Calculations on the (0001) surface of CuZnAs [P-3m1] (21.6 Å film) with DFT-PBEsol yield a surface energy σ of 0.6 J m⁻².
With MACE-MPA-0 (machine-learned potential), we obtain for the (11-20) surface of Ga3AlP3Sb [R3m] (6.0 Å film) a surface energy σ of 0.6 J m⁻².
With DFT-HSE06, we obtain for the (10-10) facet of hexagonal MgTi2C [P63/mmc, hexagonal] (thickness t = 13.3 Å) (remark: doubtful: it includes the strain energy of another functional's geometry) a surface energy σ of 2.2 J m⁻².
With DFT-r2SCAN, we obtain for the (10-10) surface of Sc3Ir2In3 [P-62m] (12.8 Å film) a surface energy σ of 1.6 J m⁻².